DFT results

* 4H-silicon carbide (P6_3mc), interstitial Ti diffusion, path: the lowest for long-range travel within one plane, charge +2: HSE06 (remark: the supercell may bias an open shell's anisotropy; not checked against measurements) lowest principal value of the elastic dipole difference, saddle point minus orientation-averaged ground state (positive = expansive) -10.5 eV, intermediate principal value of the saddle-point elastic dipole tensor relative to the orientation-averaged ground state (positive = expansive) 0.0 eV, largest principal value of the saddle-point elastic dipole tensor relative to the orientationally averaged ground-state dipole tensor (positive for lattice expansion) 24.2 eV
* diamond cubic Si (Fd-3m), Ti migration by the interstitial mechanism, path: the lowest for long-range travel, charge +1: PBEsol (remark: the same calculation in r2SCAN missed its lab check) lowest principal value of the elastic dipole difference, saddle point minus orientation-averaged ground state (positive = expansive) 1.0 eV, intermediate principal value of the saddle-point elastic dipole tensor relative to the orientation-averaged ground state (positive = expansive) 6.0 eV, largest principal value of the saddle-point elastic dipole tensor relative to the orientationally averaged ground-state dipole tensor (positive for lattice expansion) 8.9 eV
* hafnia (HfO2) (Pca2_1), interstitial Cu diffusion, path: the lowest for long-range travel along one line, charge +1: HSE06 (remark: not checked against measurements) lowest principal value of the elastic dipole difference, saddle point minus orientation-averaged ground state (positive = expansive) -4.3 eV, intermediate principal value of the saddle-point elastic dipole tensor relative to the orientation-averaged ground state (positive = expansive) 1.7 eV, largest principal value of the saddle-point elastic dipole tensor relative to the orientationally averaged ground-state dipole tensor (positive for lattice expansion) 15.8 eV
* baddeleyite (zirconium dioxide), interstitial Si diffusion, path: the lowest for long-range travel within one plane, charge +4: HSE06 (remark: not checked against measurements) lowest principal value of the elastic dipole difference, saddle point minus orientation-averaged ground state (positive = expansive) -19.2 eV, intermediate principal value of the saddle-point elastic dipole tensor relative to the orientation-averaged ground state (positive = expansive) 3.7 eV, largest principal value of the saddle-point elastic dipole tensor relative to the orientationally averaged ground-state dipole tensor (positive for lattice expansion) 17.5 eV
* alpha-quartz GeO2 (P3121), B migration by the interstitial mechanism, path: the lowest for long-range travel, charge +1: PBEsol (remark: not checked against measurements) lowest principal value of the elastic dipole difference, saddle point minus orientation-averaged ground state (positive = expansive) -4.2 eV, intermediate principal value of the saddle-point elastic dipole tensor relative to the orientation-averaged ground state (positive = expansive) -0.7 eV, largest principal value of the saddle-point elastic dipole tensor relative to the orientationally averaged ground-state dipole tensor (positive for lattice expansion) 4.8 eV
* diamond (carbon), interstitial Ti diffusion, path: the lowest for long-range travel, charge 0: HSE06 (remark: the same calculation in r2SCAN missed its lab check) lowest principal value of the elastic dipole difference, saddle point minus orientation-averaged ground state (positive = expansive) -50.7 eV, intermediate principal value of the saddle-point elastic dipole tensor relative to the orientation-averaged ground state (positive = expansive) 25.8 eV, largest principal value of the saddle-point elastic dipole tensor relative to the orientationally averaged ground-state dipole tensor (positive for lattice expansion) 25.8 eV
* monoclinic gallium(III) oxide, interstitial As diffusion, path: the lowest for long-range travel along one line, charge +3: PBEsol (remark: a rival form or path lies close; not checked against measurements) lowest principal value of the elastic dipole difference, saddle point minus orientation-averaged ground state (positive = expansive) -16.1 eV, intermediate principal value of the saddle-point elastic dipole tensor relative to the orientation-averaged ground state (positive = expansive) -12.1 eV, largest principal value of the saddle-point elastic dipole tensor relative to the orientationally averaged ground-state dipole tensor (positive for lattice expansion) 8.6 eV
* Rh (Fm-3m), He migration by the interstitial mechanism, path: the lowest for long-range travel: r²SCAN (remark: the same calculation in PBEsol missed its lab check) lowest principal value of the elastic dipole difference, saddle point minus orientation-averaged ground state (positive = expansive) -1.3 eV, intermediate principal value of the saddle-point elastic dipole tensor relative to the orientation-averaged ground state (positive = expansive) 1.2 eV, largest principal value of the saddle-point elastic dipole tensor relative to the orientationally averaged ground-state dipole tensor (positive for lattice expansion) 4.3 eV
* tungsten (W), diffusion of W-site In via W vacancies, path: the lowest for long-range travel: r²SCAN (remark: the same calculation in PBEsol missed its lab check) lowest principal value of the elastic dipole difference, saddle point minus orientation-averaged ground state (positive = expansive) -3.4 eV, intermediate principal value of the saddle-point elastic dipole tensor relative to the orientation-averaged ground state (positive = expansive) 2.0 eV, largest principal value of the saddle-point elastic dipole tensor relative to the orientationally averaged ground-state dipole tensor (positive for lattice expansion) 7.0 eV
* α-quartz silica, interstitial Ca diffusion, path: the lowest for long-range travel along one line, charge +2: HSE06 (remark: not checked against measurements) lowest principal value of the elastic dipole difference, saddle point minus orientation-averaged ground state (positive = expansive) -2.7 eV, intermediate principal value of the saddle-point elastic dipole tensor relative to the orientation-averaged ground state (positive = expansive) -0.8 eV, largest principal value of the saddle-point elastic dipole tensor relative to the orientationally averaged ground-state dipole tensor (positive for lattice expansion) 3.3 eV
* sapphire (aluminum oxide), interstitial N diffusion, path: the lowest for long-range travel, charge -3: PBEsol (remark: not checked against measurements) lowest principal value of the elastic dipole difference, saddle point minus orientation-averaged ground state (positive = expansive) -5.8 eV, intermediate principal value of the saddle-point elastic dipole tensor relative to the orientation-averaged ground state (positive = expansive) 1.6 eV, largest principal value of the saddle-point elastic dipole tensor relative to the orientationally averaged ground-state dipole tensor (positive for lattice expansion) 10.6 eV
* beta-silicon nitride, interstitial Cr diffusion, path: the lowest for long-range travel along one line, charge +1: r²SCAN (remark: the supercell may bias an open shell's anisotropy; not checked against measurements) lowest principal value of the elastic dipole difference, saddle point minus orientation-averaged ground state (positive = expansive) -0.7 eV, intermediate principal value of the saddle-point elastic dipole tensor relative to the orientation-averaged ground state (positive = expansive) 0.5 eV, largest principal value of the saddle-point elastic dipole tensor relative to the orientationally averaged ground-state dipole tensor (positive for lattice expansion) 0.5 eV